low-density amorphous InGaZnO4 (5.24 g/cm³), Ga atom (bonded to 4 O at 1.83 to 1.89 Å), quenched sample no. 6, free of defects by r2SCAN with semicore states (remark: such values missed their lab check; a learned potential made the glass) → ⁷¹Ga quadrupole coupling constant (C_Q) -19.2 MHz